Ca$_4$LaTe$_5$ in I4/mmm, no. 139 | DFT (PBEsol) | volume per atom 31.4 A^3/atom
BiZrO$_4$ in P$\bar{1}$, no. 2 | r2SCAN meta-GGA | volume per atom 13.3 A^3/atom
silver indium ditelluride in I$\bar{4}$2d, no. 122, (101) surface plane | r2SCAN meta-GGA | E$_{surf}$ 0.30 J/m^2
CsTlCaO$_3$ in Cmcm, no. 63 | r2SCAN meta-GGA | volume per atom 18.6 A^3/atom
FeIrBr6 in P-31c | r2SCAN+U+rVV10 | relative weight of four-phonon processes in the scattering of heat-conducting phonons at 300 K (r2SCAN+U Boltzmann transport) 7.3 % | mean free path at which the normalized cumulative κ$_{ph}$ reaches 0.5 at 300 K in r²SCAN+U BTE calculations 29.0 nm
Pd3S2 in R32 | r2SCAN meta-GGA | transport spin polarisation P$_t$ (negative for minority spin) 0.00 %
Cu$_2$InAlSe$_4$ in I$\bar{4}$, no. 82, temperature: 300, mass of: Al, mass: 114.8 | Boltzmann equation in the hybrid HSE06, with Al's mass set to 114.8 | proportion of lattice thermal conductivity due to interband phonon tunnelling at 300 K (Boltzmann transport, HSE06, modified mass for one element) 2.26 % | relative contribution of four-phonon processes to the scattering of heat-carrying modes at 300 K, from the HSE06 Boltzmann transport equation with the atomic mass of one element modified 15.9 % | MFP above which phonons carry half of the heat at 300 K (HSE06 Boltzmann transport, mass of one element altered) 223.4 nm | a-axis lattice thermal conductivity at 300 K (BTE, HSE06, atomic mass of one element modified) 5.51 W/m·K | κ$_{ph}$,b (300 K, HSE06 BTE, modified mass for one atomic species) 5.51 W/m·K | HSE06 phonon thermal conductivity in the c direction at 300 K from the Boltzmann transport equation with the mass of one atomic species changed 6.32 W/m·K
TaV$_4$H$_4$ in I4/m, no. 87 | r2SCAN+rVV10 | crystallographic density D$_x$ 8.14 g/cc | energy above the convex hull of competing phases 29 meV atom⁻¹ | crystal binding energy relative to isolated atoms 4.39 eV per atom | total DOS at the Fermi energy 0.22 per eV per atom
Bi$_3$ScSe$_6$ in R$\bar{3}$, no. 148 | r2SCAN+rVV10 | net spin moment 0.00 Bohr magnetons per atom
orthorhombic calcium titanium trioxide, temperature: 300 | Boltzmann equation in PET-MAD, on a structure that the potential relaxed and DFT didn't | coherence fraction κ$_C$/κ$_L$ at 300 K (MLIP, BTE) 31.00 % | relative weight of the four-phonon channel in the scattering of phonons that carry heat, from MLIP-based Boltzmann transport at 300 K 17.0 % | MLIP-BTE mean free path Λ$_{50}$ at 50% thermal conductivity accumulation at 300 K 3.0 nm | a-axis lattice thermal conductivity at 300 K (BTE, machine-learned potential) 4.61 W/m·K | b-axis lattice thermal conductivity at 300 K (machine-learned interatomic potential, phonon BTE) 4.54 W/m·K | c-axis κ$_{lat}$ at 300 K from Boltzmann transport with a machine-learned force field 4.41 W/m·K [experiment: thermal conductivity = 4.7 W/(m K) (ceramic, 298 K, 2.2% porosity), thermal conductivity = 0.0439 W/(cm K) (335.2 K)]
Rh$_3$Zn$_4$ in R$\bar{3}$, no. 148 | r2SCAN meta-GGA | r2SCAN product λ⟨ω²⟩ of EPC constant and mean square phonon frequency 49 meV² | Allen-Dynes logarithmic average frequency ω$_{ln}$ calculated with the r2SCAN functional 14.0 meV
Bi4As3S in Pm | r2SCAN, for the best-conducting or the mean polarisation (remark: above a zero of ε1 at 1.06 eV that is too damped to count) | lowest plasmon resonance energy (max-conductivity or avg. polarization) 16.66 eV
MnPd$_7$ in Fm$\bar{3}$m, no. 225, (331) surface plane | r2SCAN meta-GGA | E$_{surf}$ 1.75 J/m^2
Na3SbO4 in P2/c | HSE06 hybrid DFT | computed smallest valence-to-conduction band separation at the same k-point 4.21 eV
AgZn2BO4 in I-42m | r2SCAN meta-GGA | formation enthalpy -1.63 eV per atom
Pd$_4$Au$_3$ in C2/m, no. 12 | r2SCAN, from the Fermi surface | average Drude plasma frequency 4.72 eV
TcIr in P$\bar{6}$m2, no. 187 | r2SCAN meta-GGA | crystallographic density D$_x$ 17.09 g/cc | energy above the convex hull of competing phases 92 meV atom⁻¹ | crystal binding energy relative to isolated atoms 6.92 eV per atom | total DOS at the Fermi energy 0.71 per eV per atom
ScBe$_3$As$_3$ in R$\bar{3}$, no. 148 | HSE06 hybrid DFT | computed smallest valence-to-conduction band separation at the same k-point 1.17 eV
Mg$_2$AlCr$_3$S$_8$ in R$\bar{3}$m, no. 166, temperature: 300 | DFT (PBEsol) (remark: without scattering by spins) | largest eigenvalue of the κ$_l$ tensor at 300 K (Peierls–Boltzmann equation, DFT-PBEsol) 15.95 W/m·K | κ$_l$,avg (300 K, isotopically pure, BTE, PBEsol) 15.71 W/m·K | phonon thermal conductivity in the a direction at 300 K from the BTE with PBEsol force constants 15.95 W/m·K | b-axis lattice thermal conductivity κ$_{lat}$ at 300 K (PBEsol, phonon BTE) 15.95 W/m·K | κ$_L$ along the c axis at 300 K from the phonon BTE with PBEsol 14.68 W/m·K
Rb$_{12}$Na in Im$\bar{3}$, no. 204 | r2SCAN meta-GGA | crystallographic density D$_x$ 1.48 g/cc | energy above the convex hull of competing phases 24 meV atom⁻¹ | crystal binding energy relative to isolated atoms 0.75 eV per atom | total DOS at the Fermi energy 0.90 per eV per atom
MgZn$_3$O$_4$ in Cm, no. 8 | r2SCAN meta-GGA | volume per atom 11.8 A^3/atom
K3SbSe4 in R3c | r2SCAN+rVV10 | formation enthalpy -1.03 eV per atom
Ti$_2$Sn$_3$O$_{10}$ in Cmm2, no. 35 | r2SCAN+rVV10 | bulk modulus 223 GPa
CuGaTeS in Cc, no. 9 | r2SCANh | computed smallest valence-to-conduction band separation at the same k-point 1.60 eV | computed E$_{gap}$ with SO coupling 1.56 eV | crystallographic density D$_x$ 5.39 g/cc | energy above the convex hull of competing phases 41 meV atom⁻¹
C-type scandium(III) oxide | r2SCAN, harmonic | maximum phonon frequency (r2SCAN) 718 cm^-1 | DFT (r2SCAN) frequency of the lowest-lying period-doubling lattice mode (imaginary taken as negative) 104 cm^-1 | ratio of upper to lower edge energy of the lowest-energy phonon gap with the r2SCAN meta-GGA (taken as 1 if gapless) 1.05 | C$_V$ per unit volume at 298 K (r²SCAN, harmonic) 2.622 MJ/(m³·K)
silver tetrathiotungstate in I$\bar{4}$2m, no. 121 | DD-r2SCANH with spin-orbit coupling | computed VBM–CBM gap 2.27 eV
Sr$_3$CaSi$_8$ in R32, no. 155, (12$\bar{3}$2) surface plane | r2SCAN meta-GGA | E$_{surf}$ 0.85 J/m^2
Cu2CdSiTeSe3 in Cm | r2SCAN+rVV10 | crystallographic density D$_x$ 5.61 g/cc | energy above the convex hull of competing phases 18 meV atom⁻¹ | crystal binding energy relative to isolated atoms 3.51 eV per atom
Zr3Pd4Ge4 in Immm | phonons alone in r2SCAN, at 300 K | electron MFP at 300 K (r²SCAN, incl. SOC correction if any) 13.0 nm | phonon-limited electrical resistivity at 300 K 61.08 μΩ·cm
Ba2CdBi2 in Cmc21 | r2SCAN+rVV10 | net spin moment 0.00 Bohr magnetons per atom
NiTeO$_4$ in P2/c, no. 13, temperature: 300, mass of: Te, mass: 183.8 | Boltzmann equation in r2SCAN, with Te's mass set to 183.8 (remark: without scattering by spins) | directionally averaged κ$_L$ at 300 K from the r2SCAN phonon BTE with one element's mass altered 13.30 W/m·K | lattice thermal conductivity along the most conductive direction at 300 K (BTE, r2SCAN, atomic mass of one element changed) 17.15 W/m·K | lattice thermal conductivity along the least conductive direction at 300 K (BTE, r2SCAN, one element's atomic mass modified) 11.25 W/m·K | ratio of maximum to minimum directional lattice thermal conductivity at 300 K from the Boltzmann transport equation with r2SCAN and an altered atomic mass for one element 1.52 | direction-averaged κ$_L$ at 300 K without isotope scattering (r2SCAN phonon BTE, modified atomic mass for one element) 13.66 W/m·K | BTE-calculated LTC along the a axis at 300 K using r2SCAN with one element assigned a different mass 12.11 W/m·K
La$_4$GeS$_3$ in I4/mmm, no. 139 | r2SCAN meta-GGA | crystallographic density D$_x$ 5.58 g/cc | energy above the convex hull of competing phases -6 meV atom⁻¹ | crystal binding energy relative to isolated atoms 5.68 eV per atom | total DOS at the Fermi energy 0.38 per eV per atom